Compound, Symmetry, Case, Method, Remark, avg. interlayer spacing [angstrom]
Hf2S4Te2V, C2/m, -, rVV10, -, 6.592
S3SeSn2, C2/m, -, HSE06+D3, -, 6.201
Ga2In4Se3Te3, Cm, -, HSE06+D3, -, 8.627
Bi2Sb4S3Te6, Cm, -, HSE06+D3, -, 10.19
Hf4PtS10, C2/m, -, r2SCAN+D3(BJ), -, 5.881
Hf2S2SeTe, Pm, -, r2SCAN+D3(BJ), -, 6.336
MoReS6Ti, Cm, -, r2SCAN+D3(BJ), -, 6.048
S4Sb6Te5, C2/m, -, HSE06+D3, -, 10.04
Sn3O4, P21/c, -, HSE06+D3, -, 8.127
SSe3Sn2, Cm, -, HSE06+D3, -, 6.309
ZrSn2PtSe8, C2, -, r2SCAN+rVV10, -, 6.127
ZrSeTe, C2/m, -, r2SCAN+D3(BJ), -, 6.523
HfPtS3Se, Pm, -, HSE06+D3, -, 6.009
Hf2S7Se3Zr3, Cm, -, HSE06+D3, -, 6.130
Hf2TaSSe5, Cm, -, r2SCAN+D3(BJ), -, 6.177
HfS2Se2Zr, Cm, -, HSE06+D3, -, 6.199
Mo3S10W2, Cm, -, r2SCAN+D3(BJ), -, 6.165
Mo2S3Se3V, Cm, -, r2SCAN+D3(BJ), -, 6.208
Ge2SeTe, Pmc2_1, "freestanding sheet, 2 monolayers", r2SCAN+rVV10, "doubtful: the cells may differ in a second way, such as a distortion that only some of them made, so their differences needn't come from the stated change", 6.054
Pt2Se5TeZr, Cm, -, HSE06+D3, -, 6.245
Pt3S5Se5Ti2, Cm, -, r2SCAN+D3(BJ), -, 5.717
Pt2SSe3, Pm, -, HSE06+D3, -, 5.221
Hf2Se3Te3V, Cm, -, r2SCAN+D3(BJ), -, 6.535
Zr2Pt3Se10, C2/m, -, r2SCAN+D3(BJ), -, 5.971
Hf2PtSe3Te3, Cm, -, HSE06+D3, -, 6.434
Cl2O2Pb2Sr, C2/m, -, r2SCAN+rVV10, -, 6.393
Bi5SbSe2Te7, Cm, -, HSE06+D3, -, 10.27
Hf3Se4Te2, C2/m, -, HSE06+D3, -, 6.558
Bi2S4Sb4Te5, Cm, -, r2SCAN+D3(BJ), -, 10.03
S6Se2Sn3Ta, Pm, -, r2SCAN+D3(BJ), -, 5.994
HfTaSe2Te2, Cm, -, r2SCAN+D3(BJ), -, 6.539
WMoSSe3, Pm, -, r2SCAN+D3(BJ), -, 6.449